{"compound": "cubic gallium(III) phosphide", "system": "Si_Ga", "method": "DD-RSH-CAM", "remark": "not converged with the cell's size; this method missed its lab check on levels", "PL band width W(300 K) for hole capture by the 0 state [eV]": 0.24}
{"compound": "HfO2 (polar orthorhombic Pca2₁) doped with Mg on 9.38% of the cation sublattice and charge-balanced by vacancies on 4.69% of O sites", "system": "fully relaxed (zero stress), one Hf29Mg3O61 SQS realization, single ferroelectric domain, Voigt axes 1 ∥ long lattice vector and 3 ∥ P counted from fluorite", "method": "LDA", "remark": "not checked against measurements", "stiffness tensor element c11 [GPa]": 336, "stiffness tensor element c22 [GPa]": 380, "stiffness tensor element c33 [GPa]": 379, "stiffness tensor element c23 [GPa]": 128, "stiffness tensor element c13 [GPa]": 123, "stiffness tensor element c12 [GPa]": 154}
{"compound": "c-C(CH2CH3)CH2CH2CHCH/Ru(10-15)", "method": "rev-vdW-DF2", "remark": "this method missed its lab check", "E_f (vs. CH4(g), H2(g)) [eV]": 3.92}
{"compound": "amorphous InGaZnO4 surface with OH at an areal density of 6.9 nm⁻²", "system": "C atom (in a molecule with no bond to the surface; bonded to 3 H and Si; one of 6 alike) of intact adsorbed SiMe3(NHSiMe3), coverage 0.86 × 10¹⁴ cm⁻²", "method": "PBEsol ΔSCF on r²SCAN+rVV10 geometries", "remark": "not checked against measurements; one small patch, and a learned potential made the glass; the surface is metastable, as it has a lower form", "core-level C 1s binding-energy shift (relative to C bonded to 3 H and Si in gaseous SiMe3(NHSiMe3)) [eV]": -0.42}